Simulation summary

Y6Te3Se2S in No. 12 by r2SCAN+rVV10 -> dip position in the reflection spectrum 410 nm, reflectance R(λ_dip) 17 %
SrCaGa2N2 in P4mm by r2SCAN -> dip position in the reflection spectrum 440 nm, reflectance R(λ_dip) 20 %
La4ReBr5 in C2/m by r2SCAN+rVV10 -> dip position in the reflection spectrum 390 nm, reflectance R(λ_dip) 26 %
Cu3AsS4 in P-43m by r2SCAN -> dip position in the reflection spectrum 470 nm, reflectance R(λ_dip) 24 %
Sr2AuZn in No. 38 by r2SCAN -> dip position in the reflection spectrum 410 nm, reflectance R(λ_dip) 39 %
LaYPd4Al2 in No. 187 by r2SCAN -> dip position in the reflection spectrum 500 nm, reflectance R(λ_dip) 32 %
CaIrPtGa2 in No. 129 by r2SCAN -> dip position in the reflection spectrum 720 nm, reflectance R(λ_dip) 58 %
Ti2IrPt in No. 123 by r2SCAN -> dip position in the reflection spectrum 410 nm, reflectance R(λ_dip) 51 %
Au2PtIn in No. 123 by r2SCAN -> dip position in the reflection spectrum 420 nm, reflectance R(λ_dip) 47 %
CaTiPd6 in P4/mmm by r2SCAN -> dip position in the reflection spectrum 480 nm, reflectance R(λ_dip) 53 %
LaZn4Si3 in P4/mmm by r2SCAN -> dip position in the reflection spectrum 540 nm, reflectance R(λ_dip) 56 %
TiPdAgIn in No. 216 by r2SCAN -> dip position in the reflection spectrum 580 nm, reflectance R(λ_dip) 40 %
Hf2FeZn in No. 123 by r2SCAN -> dip position in the reflection spectrum 540 nm, reflectance R(λ_dip) 44 %
PuBrCl in No. 156 by r2SCAN+rVV10 -> dip position in the reflection spectrum 410 nm, reflectance R(λ_dip) 8 %
Ti2PS2 in No. 166 by r2SCAN+rVV10 -> dip position in the reflection spectrum 530 nm, reflectance R(λ_dip) 35 %
Ti2IrPdCu2In2 in No. 115 by r2SCAN -> dip position in the reflection spectrum 500 nm, reflectance R(λ_dip) 40 %
HfZnIn in No. 187 by r2SCAN -> dip position in the reflection spectrum 480 nm, reflectance R(λ_dip) 45 %
YMn2Ga2C in No. 123 by r2SCAN -> dip position in the reflection spectrum 410 nm, reflectance R(λ_dip) 44 %
Ca2YGa6 in No. 191 by r2SCAN -> dip position in the reflection spectrum 460 nm, reflectance R(λ_dip) 36 %
CoPtP in No. 129 by r2SCAN -> dip position in the reflection spectrum 440 nm, reflectance R(λ_dip) 38 %
La3Pd2Cu3 in No. 63 by r2SCAN -> dip position in the reflection spectrum 510 nm, reflectance R(λ_dip) 41 %
BaSn in No. 141 by r2SCAN -> dip position in the reflection spectrum 550 nm, reflectance R(λ_dip) 40 %
Ta2NiIr in No. 123 by r2SCAN -> dip position in the reflection spectrum 720 nm, reflectance R(λ_dip) 57 %
Dy3PbC in No. 221 by r2SCAN -> dip position in the reflection spectrum 430 nm, reflectance R(λ_dip) 37 %